amorphous SiO2 with 4.1 F per nm², etch step (*O)3SiF + HF(g) + HF(g) → (*O)2SiF2 + *OH + HF(g) (HF breaking the Si-O back bond, with a second HF as the proton's relay), at the Si that starts bonded to F at 1.56, O at 1.61, O at 1.62 and O at 1.64 Å, whose 1.64 Å bond breaks, 1.45 nm² cell
functional: rev-vdW-DF2//r²SCAN+rVV10
remark: not checked against measurements; one patch of a glass that a learned potential made; one site of one small amorphous model; the surface is metastable, as it has a lower form
total adsorption energy of the two co-adsorbed reactants (negative for exothermic adsorption): -0.70 eV
reaction energy from separated reactants to separated products: -1.18 eV
rxn energy (sep. reactants → sep. products, best site found): -1.28 eV
energy of the adsorbed products relative to the separated reactants: -1.50 eV
energy required to desorb the volatile reaction product: 0.32 eV